cubic Cu (Fm-3m), free-standing (111) nanofilm (thickness 0.62 nm), 3 atomic planes, ordered array of 9 Cl adatoms per nm² on the upper surface; DFT (r2SCAN); z(Cl) − z(highest film atom) 2.02 Å; smallest Cl adatom–Cu nearest-neighbour separation 2.35 Å; shortest distance from adsorbed Cl to Cl 2.53 Å
Rh (Fm-3m), free-standing 1.1 nm thick (111) film, 5 atomic layers, with 8 Cl atoms/nm² adsorbed in an ordered layer on the top face; DFT (r2SCAN); z(Cl) − z(highest film atom) 1.88 Å; smallest Cl adatom–Rh nearest-neighbour separation 2.38 Å; shortest distance from adsorbed Cl to Cl 2.69 Å
cubic NiAl (Pm-3m), free-standing (100) nanofilm (thickness 0.72 nm), thickness 5 atomic layers, two Al-terminated surfaces, plus an ordered top-side Cl adlayer, areal density 6.1 at./nm²; DFT (r2SCAN); z(Cl) − z(highest film atom) 2.15 Å; smallest Cl adatom–Al nearest-neighbour separation 2.15 Å
MoP (P-6m2), free-standing 0.84 nm thick (10-10) film, 6 atomic layers, unlike faces with the top one P-terminated, with 9.7 Cl atoms/nm² adsorbed in an ordered layer on the top face; DFT (r2SCAN); z(Cl) − z(highest film atom) 2.04 Å; smallest Cl adatom–P nearest-neighbour separation 2.04 Å
orthorhombic NiSi (Pnma), free-standing (001) nanofilm (thickness 0.84 nm), 12-atomic-layer slab, Si-terminated on both sides, unrelaxed spacing of 0.59 Å to the subsurface Ni layer, ordered Cl adlayer of 5.9 atoms/nm² on the top surface; DFT (r2SCAN); z(Cl) − z(highest film atom) 2.04 Å; smallest Cl adatom–Si nearest-neighbour separation 2.06 Å
cubic TiN (Fm-3m), free-standing (100) nanofilm (thickness 0.64 nm), 3 atomic planes, ordered array of 5.6 Cl adatoms per nm² on the upper surface; DFT (r2SCAN); z(Cl) − z(highest film atom) 2.25 Å; smallest Cl adatom–Ti nearest-neighbour separation 2.25 Å
cubic CoSi2 (Fm-3m), free-standing (111) nanofilm (thickness 1.23 nm), 12-atomic-layer slab, Si-terminated on both sides, unrelaxed spacing of 0.77 Å to the subsurface Co layer, ordered Cl adlayer of 8.2 atoms/nm² on the top surface; DFT (r2SCAN); z(Cl) − z(highest film atom) 2.06 Å; smallest Cl adatom–Si nearest-neighbour separation 2.06 Å